Simulation summary

Crystal & Space group & Case & Theory & Remark & Result \\
\hline
NbOI$_{2}$-type TiOF$_{2}$ monolayer & - & without the polar distortion, lattice held at that of the polar form & HSE06 on r2SCAN+rVV10 geometries & not checked against measurements; the polar form is unstable & total energy with respect to the polar structure 333.39 meV per 8-atom cell \\
Ru & P63/mmc & cleavage through a sheet of As on Ru sites in the (0001) plane, 3.95 As per nm² or 1 per 4 primitive cells of the plane, neutral cell, cut between atomic planes 2.13 Å apart & RPBE on rescaled r2SCAN geometries & the same calculation in r2SCAN missed its lab check; may be of another magnetic state & change in relaxed work of separation per As atom (bulk-to-surface segregation energy, negative if embrittling) -1.89 eV; relative shift of the relaxed separation work from the pure-crystal value -24.0 % \\
amorphous In-Zn-O with In:Zn = 1:2 & - & O atom (bonded to 2 In and 1 Zn; to 2 In and 2 Zn without the defect; 3.26 Å from the defect) at an O vacancy holding one H (charge -1; as H on metal; the missing O was bonded to 3 In and 2 Zn; nearest metals In at 1.8 Å, Zn at 2.1 Å, In at 2.3 Å, In at 2.8 Å and Zn at 2.9 Å) & LAK on r2SCAN geometries & such values missed their lab check; a learned potential made the glass; it may ionize in a larger cell; metals trap two of the electrons, and in HSE06 such forms are almost never as stable as charge +1 & NQCC C_Q for ¹⁷O 5.05 MHz \\
clean ($\bar{1}$11)-oriented monoclinic ZrO$_{2}$ surface & - & W atom (bonded to 6 C) of intact adsorbed W(CO)6, θ = 0.75 nm⁻² & r2SCAN on r2SCAN+rVV10 geometries & - & initial-state Bader charge of W (no core hole) 1.59 e; Bader charge of W with the core hole (hole charge included) 1.30 e; increase in the adsorbate's Bader electron population with the core hole (an overestimate of the charge transfer) 0.17 \\
cristobalite-like GeSe$_{2}$ & I$\bar{4}$2d, tetragonal & lithium interstitial (Li$_{i}$) & HSE06 & this charge state isn't settled & distance between Li and its nearest neighbor Se in the -1 charge state 2.53 Å \\
the reaction RuH* → Ru* + H* on Al/Ru-terminated RuAl(110) & - & - & optB88-vdW//rev-vdW-DF2 & this method puts whole depositions too far uphill & reaction energy for separately adsorbed reactants and products -0.34 eV \\
α-cristobalite SiO$_{2}$(101) with a single-silanol density of 4.9 nm⁻² & - & band of the rock of CH3 bonded to C (mixed with the C-C stretch of CH3 bonded to C; the 3rd highest in wavenumber of 5 such; 6 modes per cell) at the reacting site after the step O-H* + Hf(OiPr)4 → O-Hf(OiPr)3* + iPrOH, in-plane cell area of 1.6 nm² & r2SCAN+rVV10 & such values missed their lab check in r2SCAN+rVV10; the product may have lower forms & ω$_{harm}$ (lowest mode of the band) 920 cm-1; ω$_{harm}$ (highest mode of the band) 937 cm-1 \\
diffusion of the pair of substitutional Ti and a vacancy on Al sites in bulk Al3Sc & - & - & r²SCAN & this method missed its lab check; not relaxed in its magnetic state & barrier to migration 1.16 eV \\
AlH(CH$_{3}$)$_{2}$* → Al(CH$_{3}$)$_{2}$* + H* on Ta-precovered, Al-terminated Al$_{3}$Ta(110) (17.9 Ta/nm²) & - & in-plane cell area 1.4 nm² & optB88-vdW//rev-vdW-DF2 & the same calculation in rev-vdW-DF2 missed its lab check on clean surfaces' barriers; it may split as it lands & barrier height from the adsorbed reactant to the transition state 0.20 eV \\
cubic GaAs & - & complex formed by oxygen at the arsenic position and silicon at the arsenic position (O$_{As}$–Si$_{As}$), charge 0, Cs symmetry, local vibrational mode: the 5th highest of 6, mainly a stretch of Ga-Si & r²SCAN & - & harmonic vibrational frequency 351 cm-1; harmonic wavenumber for ²⁸Si → ³⁰Si isotopic substitution at the Si atom of the defect 343 cm-1 \\
isolated Au(ads) on biaxially strained Mo(110) (ε = −3%, compressive) & - & - & PBEsol & the same calculation in r2SCAN+rVV10 missed its lab check on metal adatoms & energy change on adsorbing an isolated atom on the surface (negative if bound) -4.045 eV \\
alpha-Al$_{2}$O$_{3}$ & R$\bar{3}$c, rhombohedral & complex formed by magnesium at the aluminum position and silicon at the aluminum position (Mg$_{Al}$–Si$_{Al}$), charge -1, spin 1/2, about C1 symmetry, nucleus: Al with 6 O at 1.83 to 2.01 Å, 3.37 Å from the atom with the most spin & DD-PBE0 on HSE06 geometries & this charge is never the stable one & ²⁷Al nuclear quadrupole coupling constant (NQCC) 2.53 MHz; Voronoi spin population of the atom 0.005 electrons \\
a-SiC:H (42 at.% H, Si$_{40}$C$_{44}$H$_{60}$) & - & reaction Si-Si + CH3OH → Si-OCH3 + H-Si of one molecule with one Si-Si bond, at one representative 2.47 Å bond, attacked Si coordinated to 3 C and 1 Si, leaving Si coordinated to 3 C and 1 Si at 101°, 110° and 119° to that bond & r2SCAN+rVV10 & barely checked against measurements; the glass is a bond-switching model; probably about 0.2 eV too low, to judge by coupled cluster on molecules & TS energy (relative to the isolated molecule and bare glass) 2.75 eV; reaction barrier measured from the molecule's most stable state beside the bond 0.80 eV \\
β-Si3N4 & P63/m & C on Si's site next to Ge on Si's site, net spin 1 μB at charge +1 and 0 μB at charge 0, in a metastable form at charge 0 & r²SCAN & one vibration describes it poorly; such values missed their lab check & effective phonon energy ħΩ in charge state +1, along the +1/0 configuration coordinate 39 meV; Huang-Rhys parameter for charge state 0, from the relaxed geometry of charge state +1 19; effective phonon energy ħΩ in charge state 0, along the +1/0 configuration coordinate 66 meV; PL band width W(0 K) for electron capture by the +1 state 0.44 eV \\
amorphous In-Ga-Zn-O (In:Ga:Zn = 3:1:2) & - & In atom (with a share of the trapped electrons; neighbours O at 2.16, 2.30, 2.44, 2.47 and 2.56 Å; nearest metal Zn at 2.69 Å; 1.86 Å from the defect) at an O vacancy holding one H (charge -1; as H on metal; the missing O was bonded to 1 In and 2 Zn; nearest metals Zn at 1.8 Å, In at 1.9 Å, Zn at 1.9 Å, In at 3.1 Å and Ga at 3.5 Å) & LAK ΔSCF on r2SCAN geometries & not checked against measurements; a learned potential made the glass; it may ionize in a larger cell; metals trap two of the electrons, and in HSE06 such forms are almost never as stable as charge +1; without the cell's charged background, about 0.2 eV higher per unit of positive charge & In 3d BE shift vs. mean In BE of the defect-free film -0.39 eV \\
the gas-phase protolysis Nb(CH3)3Cl2 + HCOOH → Nb(HCOO)(CH3)3Cl + HCl & - & - & CCSD(T)//ωB97X-D3(BJ) & the same calculation in ωB97M-V missed its lab check on activation energies; the saddle lies below the separated products; its basis overbinds saddles with such heavy atoms, so the barrier is probably too low & H(TS) − H(separated reactants) at 298 K on the singlet (S = 0) surface 4.5 kJ/mol \\